DFT results

Calculations on wurtzite GaN co-doped with Zn (16.7% of cation sites) and Si (16.7% of cation sites) ((0001) film, εxx = εyy = +2%, single SQS cell (Ga32Zn8Si8N48)) with r2SCAN (remark: not checked against measurements) yield a static permittivity perpendicular to c (at fixed strain) of 10.89 and a static permittivity along c (at fixed strain) of 11.18.

Calculations on ZrO2 (polar orthorhombic Pca2₁) doped with Sr on 3.12% of the cation sublattice and charge-balanced by vacancies on 1.56% of O sites (epitaxially strained to the (001) plane of the polar phase at +1% biaxial strain, in its own lowest-energy orientation, single Zr31SrO63 SQS) with PBEsol (remark: not checked against measurements) yield an energy relative to the polar Pca21 film of -5.0 meV per formula unit.

Calculations on the reaction SiF(CH3)3* → SiF(CH3)2* + CH3* on Ir(111) with harmonic transition-state theory on r2SCAN+rVV10//rev-vdW-DF2 (remark: the same calculation in rev-vdW-DF2 missed its lab check on barriers) yield a log10 of the forward rate constant in s⁻¹ (200 °C) of 0.4, a log10 of the forward rate constant in s⁻¹ (300 °C) of 2.2, a log10 of the forward rate constant in s⁻¹ (400 °C) of 3.5, a log10 of the backward rate constant in s⁻¹ (300 °C, per site at unit coverages) of -5.9 and a log10 of the reaction probability per collision from the gas (300 °C) of -8.4.

Calculations on Ga- and Ta-codoped o-Hf0.5Zr0.5O2 (Pca2₁), Ga at 12.5% and Ta at 12.5% of the cation sublattice (zero stress, one Hf12Zr12Ga4Ta4O64 special quasirandom structure (SQS)) with r2SCAN+rVV10 yield a volume per cation site of 32.95 Å³ and a mean polar displacement of the anions from their fluorite sites of 0.233 Å.

Calculations on cubic titanium carbide ((001) single crystal, transport along [110], fully diffuse surface scattering (p = 0)) with r2SCAN + a Boltzmann size-effect model (remark: not checked against measurements; its bulk resistivity comes from a calculation that missed its lab check) yield a square-wire resistivity at 295 K (5 nm wide) of 59.1 μΩ cm, a square-wire resistivity at 295 K (10 nm wide) of 35.6 μΩ cm and a square-wire resistivity at 295 K (20 nm wide) of 23.4 μΩ cm.

Calculations on gaseous TiCl4(AsH3)⁻ (doublet, anion of: (arsine)tetrachlorotitanium) with ωB97X-D3(BJ) yield a Hirshfeld spin population on the arsine ligand of 0.01.

With r2SCAN on HSE06 geometries, we obtain for As(Si)–P(Si) in alpha-quartz silica (charge +1, spin 1/2, about C1 symmetry, nucleus: P with 4 O at 1.52 to 1.54 Å, part of the defect, 3.14 Å from the atom with the most spin) (remark: this charge is never the stable one) a net spin on the atom (in its Voronoi cell) of 0.007 electrons.

With r2SCAN, we obtain for a single interstitial Ir atom in a-Ru50Zr50 (inserted into the largest voids, then relaxed, average over sites) (remark: a learned potential made the glass) a Bader charge of Ir (at rest) of -1.76 e, a Bader volume of Ir (at rest) of 23.8 Å³, a magnetic moment of Ir (at rest) of 0.0 μB and a distance from Ir to its nearest atom (at rest) of 2.58 Å.

With rev-vdW-DF2 + harmonic transition-state theory, we obtain for inward transport of hydrogen atoms at the (110)-oriented tungsten surface (the most weakly bound atom of an adsorbed layer of 15.8 H atoms/nm² (9 per cell), with the others left on the surface, from its most stable site on the surface to that up to 2.15 Å deep, no tunneling) (remark: not checked against measurements; rough, as the saddle is mainly a motion of other atoms; the saddle leads to a state with another adatom moved) a log10 of the rate constant in s⁻¹ (200 °C) of -0.3, a log10 of the rate constant in s⁻¹ (300 °C) of 2.1 and a log10 of the rate constant in s⁻¹ (400 °C) of 3.7.

With rev-vdW-DF2, we obtain for subsurface N_i beneath Ni/Si-terminated NiSi(111) (axes b < a < c, the most weakly bound atom of an adsorbed layer of 10.4 N atoms/nm² (8 per cell), with the others left on the surface, most stable site 2.15 to 4.3 Å deep) a largest displacement of a host atom (in the cell, from all its N atoms together) of 1.00 Å and a strain energy of the host lattice (in the cell, from all its N atoms together) of 5.54 eV.

Calculations on an O atom (bonded to 3 Hf at 2.13 to 2.18 Å and 1 La at 3.04 Å; bonded to the added La; 4.8 Å into the amorphous HfO2 from the electrode's outer plane) at La on Hf's site (2.9 Å into the amorphous HfO2 from the electrode's outer plane) in a stack of amorphous HfO2 between TiN(001) electrodes with 5.2 more O per nm² with r2SCAN ΔSCF (remark: atoms' shifts narrowly missed their lab check; one small model of the interface; the stack has a lower, rebuilt form; includes a wider rearrangement of the stack; atoms move off their sites) yield a core-level O 1s binding-energy shift (relative to the same atom without the defect) of 0.63 eV.

Calculations on Gd-substituted wurtzite GaN (8.33% cation-site substitution) ((0001) film, equibiaxial strain -3%, one SQS realization (Ga44Gd4N48), lowest unconstrained path found for polarization switching in 48 f.u.) with HSE06 on r2SCAN+rVV10 geometries (remark: not checked against measurements) yield a switching barrier of 97.8 meV per formula unit.